Computed values

DD-PBE0 on HSE06 geometries predicts that Cl on O's site next to a vacancy of Al in alpha-Al2O3 (R-3c) (charge -1, spin 1/2, about C1 symmetry, nucleus: Al with 6 O at 1.85 to 1.97 Å, 4.0 Å from the atom with the most spin) (remark: the isotropic part lacks core polarization) has an a_iso(²⁷Al) of 4.48 MHz and a ²⁷Al anisotropic hyperfine constant b (A∥ = a + 2b) of 1.47 MHz.

HSE06 gives the oxygen-vacancy pair (O_N–V_Al) in w-aluminium nitride (charge -1, spin 1/2, about C1 symmetry, nucleus: Al with 4 N at 1.87 to 1.89 Å, 1.88 Å from the atom with the most spin) (remark: the isotropic part lacks core polarization) an a_iso(²⁷Al) of -25.4 MHz and a ²⁷Al anisotropic hyperfine constant b (A∥ = a + 2b) of 1.38 MHz.